First-principles data

compound & symmetry & method & calculated band gap [eV] \\
\hline
SrRu3O9 & P21/m, No. 11 & DFT-HSE06 & 0.3 \\
TiNb5Ru10B4 & P4/m, No. 83 & DFT-r2SCAN & 0.0 \\
Rb4AuI2Cl & P2/m, No. 10 & DFT-HSE06 & 4.0 \\
AgPd2Rh3Se8 & R3m, No. 160 & DFT-r2SCAN & 0.0 \\
La6MgGe2S14 & P3, No. 143 & DFT-HSE06 & 2.8 \\
LaAsS3 & Pna21 & DFT-r2SCAN & 1.4 \\
Li2NiAl8 & P4/mmm, No. 123 & DFT-r2SCAN & 0.0 \\
Rb5Hf2F13 & C2/m, No. 12 & DFT-HSE06 & 8.4 \\
RbAs2S4 & P-1, No. 2 & DFT-HSE06 & 2.5 \\
KBa2PaS5 & Immm, No. 71 & r2SCAN+rVV10 & 1.8 \\
Ba3SrMg2Si4O14 & Cm, No. 8 & DFT-HSE06 & 6.3 \\
YbBiGeO5 & Pbca, No. 61 & DFT-HSE06 & 4.4 \\